DFT results

With rev-vdW-DF2, we obtain for Sc incorporated on the Al sublattice (6-fold site) in theta-aluminium oxide (1 in 24) (remark: doubtful: it includes the strain energy of another functional's geometry) a substitution energy E<sub>sub</sub> of -1.0 eV. With MS1, we obtain for Pb incorporated on the vanadium sublattice in corundum-type vanadium trioxide (R-3c) (1 in 16) (remark: doubtful: it includes the strain energy of another functional's geometry) a substitution energy E<sub>sub</sub> of 5.5 eV. With r2SCAN, we obtain for Cd incorporated on the In sublattice (site 1 of 2) in Pt<sub>12</sub>PdIn<sub>3</sub> (P4/mmm) (1 in 6) a substitution energy E<sub>sub</sub> of 0.8 eV. With r2SCAN, we obtain for Cr substituting for Rh in WRh3 (P63/mmc) (1 in 18) a substitution energy E<sub>sub</sub> of 0.7 eV. Calculations on Au incorporated on the Ti sublattice (7-fold site) in Ti<sub>3</sub>B<sub>4</sub> (C2/m) (1 in 15) with PET-OMAD-S (machine-learned potential) yield a substitution energy E<sub>sub</sub> of 2.7 eV. With PBEsol, we obtain for Cd incorporated on the In sublattice in La<sub>4</sub>RhIn (C2/c) (1 in 4) a substitution energy E<sub>sub</sub> of 0.6 eV. With PBEsol, we obtain for Fe incorporated on the Ni sublattice in nickel cobalt sulphide (I4<sub>1</sub>/amd) (1 in 4) a substitution energy E<sub>sub</sub> of 0.3 eV. Calculations on S incorporated on the Te sublattice in Cd<sub>2</sub>HgSe<sub>2</sub>Te (Imm2) (1 in 5) with r²SCAN+D4 yield a substitution energy E<sub>sub</sub> of -0.4 eV. Calculations on I incorporated on the Te sublattice in Li<sub>2</sub>MgGeTe<sub>4</sub> (I-4) (1 in 16) with r²SCAN+D3(BJ)-ATM (remark: doubtful: it includes the strain energy of another functional's geometry) yield a substitution energy E<sub>sub</sub> of -0.2 eV. With optB88-vdW, we obtain for Sb incorporated on the Se sublattice in Pb<sub>3</sub>S<sub>2</sub>Se (C2/c) (1 in 6) (remark: doubtful: it includes the strain energy of another functional's geometry) a substitution energy E<sub>sub</sub> of 2.0 eV. Calculations on Ge incorporated on the Bi sublattice in Sr<sub>5</sub>Bi<sub>3</sub> (P6<sub>3</sub>/mcm) (1 in 12) with SG4 (remark: doubtful: it includes the strain energy of another functional's geometry) yield a substitution energy E<sub>sub</sub> of 1.0 eV. Calculations on Ge incorporated on the Sb sublattice (site 1 of 3) in BiSb<sub>3</sub>S<sub>6</sub> (P2<sub>1</sub>/m) (1 in 12) with HSE06 (remark: doubtful: it includes the strain energy of another functional's geometry) yield a substitution energy E<sub>sub</sub> of 0.9 eV.